DFT results

solid Ti2(OiPr)6Cl2, molecular crystal, P43212, Z = 4 (primitive cell) | rev-vdW-DF2 | mean Ti-Cl bond length 2.335 Å | mean Ti-O bond length 1.907 Å | mean bridged Ti-Ti distance 3.211 Å | shortest intermolecular H-H contact 1.99 Å | shortest intermolecular Cl-H contact 2.82 Å | shortest intermolecular C-H contact 2.88 Å
zinc blende gallium(III) phosphide, Mg diffusing interstitially, path: the lowest for long-range travel, charge +2 | r²SCAN (remark: not checked against measurements) | migration barrier 1.04 eV | migration volume (positive if pressure raises the barrier) 3.1 Å³ | slope of the migration barrier with tensile biaxial strain in the (001) plane -19 meV/% | slope of the migration barrier with tensile strain under uniaxial stress along [110] (minimum over orientations) -31 meV/% | slope of the migration barrier with tensile strain under uniaxial stress along [110] (maximum over orientations) 12 meV/%
the reaction C2H4* → 2 CH2* on Si-terminated TiSi(210) (axes b < c < a) | harmonic transition-state theory on optB88-vdW//rev-vdW-DF2 (remark: the same calculation in rev-vdW-DF2 missed its lab check on barriers) | log10 of the forward rate constant in s⁻¹ (200 °C) 1.3 | log10 of the forward rate constant in s⁻¹ (300 °C) 3.3 | log10 of the forward rate constant in s⁻¹ (400 °C) 4.7 | log10 of the backward rate constant in s⁻¹ (300 °C, per site at unit coverages) -0.1 | log10 of the reaction probability per collision from the gas (300 °C) -7.2
α-tellurium dioxide (space group #92), substitutional As on the Te site | DD-RSH-CAM (remark: the host's gap may be too wide; this method missed its lab check) | transition level above valence band (+1/-1) 1.91 eV | transition level below conduction band (+1/-1) 3.02 eV